| Crystal | Space group | System | Method | Remark | Result |
|---|---|---|---|---|---|
| ordered Cd$_{0.8}$Zn$_{0.2}$S | - | (010) surface slab, ≈10-Å-thick layer, film plane {110} in the underlying cubic frame, outermost S exchanged for O | HSEsol | - | electron affinity 4.12 eV |
| W$_{2}$MoCrC$_{4}$ | P-62m | - | PET-OMat-S (machine-learned potential) | - | shear modulus (Hill average) 223.0 GPa; Young's modulus (Hill average) 550.3 GPa; elastic constant C11 573.0 GPa; elastic constant C12 184.2 GPa; elastic constant C13 208.1 GPa; elastic constant C33 792.0 GPa |
| ordered Cd$_{0.5}$Hg$_{0.5}$Te | I-42d | Pb$_{Cd}$, on 1 of 8 sublattice sites | DFT (r2SCAN) | doubtful | substitution energy 0.80 eV |
| NiNb$_{2}$S$_{4}$Se$_{2}$ | C2/m | atomically thin sheet, 1-layer | DFT (r2SCAN) | doubtful: it includes the strain energy of another functional's geometry | formation energy -0.91 eV/atom |
| ordered Sn$_{0.0625}$Ge$_{0.375}$Si$_{0.5625}$ | Pm | Pb$_{Si}$ (site 1 of 9), on 1 of 18 sublattice sites | HSEsol | - | calculated widest gap near the Fermi level 0.394 eV; calculated gap between filled and empty levels 0.394 eV |
| ZnWN$_{2}$ (11-20) surface | P6$_{3}$/mmc | 5.8 Å slab | hybrid DFT (HSE06) | - | surface energy 2.78 J/m2 |
| Cu$_{2}$HgGeSSe$_{3}$ | Cm | Pt$_{Cu}$, on 1 of 8 sublattice sites | hybrid DFT (HSE06) | doubtful: it includes the strain energy of another functional's geometry | substitution energy 1.73 eV |
| Ta$_{2}$W$_{3}$Mo$_{2}$ | C2/m | Sc$_{Ta}$, dopant: Sc, 25% | DFT (r2SCAN) | - | lattice constant a 9.630 Å; lattice constant b 4.511 Å; lattice constant c 5.326 Å; mean distance from the doped site to its 14 nearest neighbours 2.966 Å; change in volume per atom 0.651 % |
| NiSiP$_{2}$ (11-20) surface | P3m1 | 8.6 Å slab | DFT (r2SCAN) | - | calculated band gap 0.00 eV |
| HfNbNiSi$_{2}$ | C2/m | Hf$_{i}$ (q = 0), 30 atoms per supercell | DFT (r2SCAN) | - | density of states within about 0.4 eV of the Fermi level 0.423 states/eV per atom |
| Pt$_{8}$Ag | P-31m | - | SevenNet-l3i5 (machine-learned potential) | - | shear modulus (Hill average) 55.42 GPa; Young's modulus (Hill average) 152.9 GPa; elastic constant C11 297.8 GPa; elastic constant C12 169.6 GPa; elastic constant C13 163.6 GPa; elastic constant C33 319.1 GPa |
| Ti$_{4}$NbCN$_{4}$ | R-3m | V$_{Ti}$ (q = 0) (next to 6 N), 40 atoms per supercell | DFT (PBEsol) | - | density of states within about 0.4 eV of the Fermi level 0.331 states/eV per atom |
| Y$_{2}$Sc$_{4}$AlN$_{7}$ | R-3m | V$_{Y}$ (q = 0), 42 atoms per supercell | AM05 | doubtful | net spin moment of the cell 0.002 μB; largest spin moment on one atom 0.001 μB |
| Hf3Ir3Co3Al2In | Imm2 | - | BLYP | doubtful: it includes the strain energy of another functional's geometry | formation energy -0.67 eV/atom |
| Nb$_{4}$O$_{5}$ | P4$_{2}$/nmc | N$_{O}$ (site 1 of 2), on 1 of 20 sublattice sites | DFT (r2SCAN) | - | lattice constant a 6.656 Å; lattice constant c 4.807 Å; mean distance from the doped site to its 4 nearest neighbours 2.133 Å; change in volume per atom -0.239 % |
| InGaAl4As6 | P3m1, No. 156 | antimony substitutional on arsenic (SbAs) (site 1 of 6), sublattice concentration 1/24 | HSEsol | - | calculated widest gap near the Fermi level 1.261 eV; calculated gap between filled and empty levels 1.261 eV |
| half-Heusler LuPtSb | - | - | hybrid DFT (HSE06) | - | calculated band gap 0.61 eV |
| YScAlIn$_{3}$Te$_{6}$ | C2 | - | optB86b-vdW | doubtful: it includes the strain energy of another functional's geometry | energy of mixing from YSc2In3Te6 and YAl2In3Te6 in the C2/m structure 7.129 meV/atom |
| Pd$_{3}$Ge | Pnma | - | HISS | - | calculated band gap 0.00 eV |
| PdZn$_{3}$ (111) surface | Pm-3m | 6.6 Å slab | OFR2 | - | surface energy 1.05 J/m2 |
| Mg$_{2}$Pb$_{5}$S$_{5}$Se$_{2}$ | Cm | Cl$_{S}$ (site 5 of 5), on 1 of 15 sublattice sites | r²SCAN+rVV10 | - | substitution energy -0.25 eV |
| FeIr$_{6}$Pt | P4/mmm | Ru$_{Ir}$ (next to 2 Fe, 8 Ir and 2 Pt), on 1 of 24 sublattice sites | DFT (r2SCAN) | doubtful | lattice constant a 3.842 Å; lattice constant c 7.649 Å; mean distance from the doped site to its 12 nearest neighbours 2.703 Å; change in volume per atom -0.163 % |
| Ca$_{2}$Ni$_{2}$Zn | Immm | - | PET-OMat-S (machine-learned potential) | without LO-TO splitting | highest zone-center phonon frequency 229 cm-1 |
| Ti$_{2}$TaMo$_{6}$ | C2/m | - | DFT (LDA) | - | density of states within about 0.4 eV of the Fermi level 0.859 states/eV per atom |